{"formula": "Cr3SiTe3", "sg": "Cm", "xc": "r2SCAN meta-GGA", "formation energy [eV per atom]": 0.07}
{"formula": "Sr2AlS3", "sg": "No. 13", "xc": "r2SCAN meta-GGA", "formation energy [eV per atom]": -1.91}
{"formula": "Zn3In2O4", "sg": "No. 166", "xc": "r2SCAN meta-GGA", "formation energy [eV per atom]": -1.20}
{"formula": "TaPtTe3", "sg": "P3", "xc": "r2SCAN+rVV10", "formation energy [eV per atom]": -0.38}
{"formula": "SnGe2O5", "sg": "No. 14", "xc": "r2SCAN+rVV10", "formation energy [eV per atom]": -1.74}
{"formula": "Ca2Cu2Te3", "sg": "R-3m", "xc": "r2SCAN meta-GGA", "formation energy [eV per atom]": -1.07}
{"formula": "Sn2OS3", "sg": "No. 12", "xc": "r2SCAN+rVV10", "formation energy [eV per atom]": -0.81}
{"formula": "Ti2GaSi", "sg": "No. 109", "xc": "r2SCAN meta-GGA", "formation energy [eV per atom]": -0.64}
{"formula": "WSb2F", "sg": "P-3", "xc": "r2SCAN+rVV10", "formation energy [eV per atom]": -0.74}
{"formula": "NbIrTe4", "sg": "Pmn21", "case": "no spin", "xc": "r2SCAN+rVV10", "formation energy [eV per atom]": -0.46}
{"formula": "Ca4HfAs4", "sg": "No. 147", "xc": "r2SCAN meta-GGA", "formation energy [eV per atom]": -1.28}
{"formula": "CrPoI", "sg": "No. 11", "xc": "r2SCAN+rVV10", "formation energy [eV per atom]": -0.42}